Computed values

## Mg3GaAl (Immm, #71)
r2SCAN results
plasma frequency: 5.22 eV
rms Fermi velocity: 7.98 ×10⁵ m/s
resistivity times mean free path: 15.4 ×10⁻¹⁶ Ω m²
lowest plasma frequency: 4.25 eV
highest plasma frequency: 5.87 eV
resistivity times mean free path along best axis: 13.3 ×10⁻¹⁶ Ω m²

## KEuI3 (Cmcm, #63)
r²SCAN+rVV10 results
sizes of spin moments (with spin-orbit coupling, Eu): 6.91 μB
net spin moment (with spin-orbit coupling): 6.98 μB per formula unit

## Ca2RhPdSn4 (Amm2)
r2SCAN results
volume: 22.7 Å³/atom

## SrLa3Ir (Imma, #74)
r2SCAN results
resistivity times mean free path along worst axis: 36.4 ×10⁻¹⁶ Ω m²